## HCOOH adsorbed on α-cristobalite SiO<sub>2</sub>(101) with 4.9 Si-CH<sub>3</sub> per nm², adsorbed as the whole molecule, 0.61 per square nanometre
RPBE-D3//r²SCAN+rVV10 results
remark: not checked against measurements
ΔE<sub>ads</sub> (negative means binding): -0.44 eV

## Co (space group Fm-3m, #225)
PBEsol results
atomic magnetic moment of Co: 1.66 μB